Simulation summary

[r²SCAN+rVV10 shifted to the HSE06 gap] Hg3Tl2S2 (Cmmm): calculated absorption onset relative to the band gap = 1.07 eV, absorption threshold for vertical transitions at α = 10 μm⁻¹ = 2.04 eV, direct contribution to the absorption coefficient at 589 nm = 16 per μm, limiting efficiency of a 0.5-micrometre-thick solar cell based on the direct absorption spectrum = 9.7 %
[r2SCAN] TaWB2 (Amm2): real part of the dielectric function at 633 nm = -3.5, imaginary relative permittivity (2nk) at 633 nm = 17
[r²SCAN shifted to the HSE06 gap] Ra2PrBiO6 (R-3): long-wavelength limit of the optical refractive index n_∞ = 2.05, high-frequency dielectric constant = 4.20, n(589 nm) = 2.11, optical anisotropy Δn in the long-wavelength limit = 0.011, optical birefringence at 589 nm = 0.012, V-number = 24
[r²SCAN shifted to the HSE06 gap] CsHPO3F (#2): long-wavelength limit of the optical refractive index n_∞ = 1.51, high-frequency dielectric constant = 2.28, n(589 nm) = 1.52, optical anisotropy Δn in the long-wavelength limit = 0.076, optical birefringence at 589 nm = 0.079, V-number = 82
[r2SCAN] Ti2Nb2Rh (I4/mmm): PDOS(E_F) of titanium 3d orbitals per eV per atom of Ti = 0.84, PDOS(E_F) of niobium 4d orbitals per eV per atom of Nb = 0.86, PDOS(E_F) of rhodium 4d orbitals per eV per atom of Rh = 0.39
[r²SCAN+rVV10 shifted to the HSE06 gap] C8H8N8O7 (#2): absorption threshold for vertical transitions at α = 1 μm⁻¹ = 3.03 eV, calculated absorption onset relative to the band gap = 0.01 eV, absorption threshold for vertical transitions at α = 10 μm⁻¹ = 3.05 eV, direct contribution to the absorption coefficient at 589 nm = 0.00 per μm, limiting efficiency of a 0.5-micrometre-thick solar cell based on the direct absorption spectrum = 4.2 %
[r2SCAN] Sr2Pd2Ge3 (Cmcm): average imaginary part of the interband relative permittivity (800–2500 nm) = 22
[r2SCAN] Ba8Ti3Nb4O24 (#156): valence-band separation E_v1 − E_v2 = 0.13 eV
[r2SCAN] IrSnP (P21/c): real part of the dielectric function at 633 nm = 3.6, imaginary relative permittivity (2nk) at 633 nm = 9.1
[r2SCAN] SrIrCuSi2 (#119): bandwidth of hyperbolic dispersion = 0.00 eV, average imaginary part of the interband relative permittivity (800–2500 nm) = 29
[r2SCAN] La2RuIr3Sb4 (#115): CIELAB lightness L* = 74, redness (a*) = -2, b* coordinate in CIELAB colour space = 7, colour coordinate C* (CIELAB) = 8
[r²SCAN+U shifted to the HSE06 gap] Ca2TiNbO6 (#11): long-wavelength limit of the optical refractive index n_∞ = 2.36, high-frequency dielectric constant = 5.57, n(589 nm) = 2.41, optical anisotropy Δn in the long-wavelength limit = 0.300, optical birefringence at 589 nm = 0.961, absorption threshold for vertical transitions at α = 1 μm⁻¹ = 1.55 eV
[r2SCAN] HfAgGa2 (#123): shortest Ag–Ga distance = 2.87 Å, shortest Hf–Ga distance = 2.87 Å
[r2SCAN] GaHfF5 (#15): electron DOS effective mass = 5.4 m₀, effective density of states in the conduction band at 300 K = 3.2e+20 cm^-3, energy separation to the next conduction band = 0.03 eV, m_h = 1.9 m₀, hole DOS effective mass = 2.6 m₀, effective valence band density of states (300 K) = 1.1e+20 cm^-3
[r2SCAN] Zr4As3 (I-43d): compression modulus = 135 GPa
[r2SCAN] Li3GaH6 (#14): calculated smallest direct band-gap energy E_g,dir = 2.81 eV
[r2SCAN] Ti4Ni2C (#227): unscreened plasma energy of the conduction electrons = 1.67 eV, lowest plasmon energy = 15.31 eV, solar absorptance of an opaque sample = 46 %, fraction of daylight transmitted by a 10-nm-thick film = 21 %, average imaginary part of the interband relative permittivity (800–2500 nm) = 36
[r2SCAN] TbNiC2 (#38): 44 component of the elastic stiffness tensor in Voigt notation = 140 GPa, 55 component of the elastic stiffness tensor in Voigt notation = 97.1 GPa, 66 component of the elastic stiffness tensor in Voigt notation = 87.6 GPa
[r2SCAN] PtZn2Al (Pmmn): unscreened plasma energy of the conduction electrons = 6.53 eV, smallest principal value of unscreened ħω_p = 5.64 eV, lowest plasmon energy = 17.02 eV, plasmonic figure of merit −ε′/ε″ at 633 nm = 0.10, solar absorptance of an opaque sample = 35 %, fraction of daylight transmitted by a 10-nm-thick film = 25 %
[r2SCAN] Y3Ag2Al4 (#12): real part of the dielectric function at 633 nm = -3.6, imaginary relative permittivity (2nk) at 633 nm = 14
[r2SCAN] thortveitite-type Cd2As2O7: 46 component of the elastic stiffness tensor in Voigt notation = 4.0 GPa
[r²SCAN+rVV10] Y8Bi3SbTe4 (R-3m): PDOS(E_F) of yttrium 4d orbitals per eV per atom of Y = 0.64, PDOS(E_F) of bismuth 6s orbitals per eV per atom of Bi = 0.004, PDOS(E_F) of bismuth 6p orbitals per eV per atom of Bi = 0.095, PDOS(E_F) of antimony 5s orbitals per eV per atom of Sb = 0.005, PDOS(E_F) of antimony 5p orbitals per eV per atom of Sb = 0.074, PDOS(E_F) of tellurium 5s orbitals per eV per atom of Te = 0.006
[r²SCAN+rVV10] AgIn5Te4Se4 (P-42m): Ag 4d electron count per atom (filled states) = 9.9, barycentre of the filled part of the Ag 4d band referenced to the valence band edge E_v = -3.76 eV, In 5s electron count per atom (filled states) = 1.1, barycentre of the filled part of the In 5s band referenced to the valence band edge E_v = -6.41 eV, In 5p electron count per atom (filled states) = 1.6, Te 5s electron count per atom (filled states) = 1.7
[r²SCAN+rVV10] Cs2CuScI6 (#225): calculated lowest direct bandgap including spin-orbit interaction = 1.88 eV